r²SCAN predicts that hydrogen interstitial (H_i) in a-InGaZnO4 quenched at a rate of 3 K/ps (charge state -1, hydroxyl group, bonds O–Ga 1.94 Å, O–Zn 2.08 Å, O–In 2.46 Å, nearest H···O contact 2.0 Å) (remark: a learned potential made the glass; this method's wavenumbers just missed their lab check) has a harmonic O-H stretching frequency of 3477 cm⁻¹, an O-H bond length of 0.979 angstrom and a Bader charge of H of 0.58 e.